formula	symmetry	system	functional	remark	net moment [μB/atom]
Hf$_2$VS$_3$Se$_3$	Cm	2D sheet, 1-layer-thick film	HSE06+D3(BJ)	-	0.11
GdPd$_2$Ge$_2$	Fmmm	-	DFT-PBEsol	-	1.41
Co$_2$Fe	I4/mcm	-	r2SCAN+rVV10	-	2.05
OsO$_2$Cl$_2$	I4/mmm	2D sheet, 1-layer-thick film	DFT (LDA)	doubtful	0.00
Mn$_8$FeNi$_3$As$_4$	P$\bar{4}$3m	-	DFT-r2SCAN	-	1.13
Ti$_2$Cr$_2$Al$_7$Ga$_5$	I$\bar{4}$2m	-	DFT-PBEsol	-	0.21
GdGa2	P6/mmm	(11-20) surface, 4.2 Å film	DFT-PBEsol	-	2.45
CrRh$_3$	Pm$\bar{3}$m	(111) surface plane, 6.5 Å thick	DFT-r2SCAN	-	0.46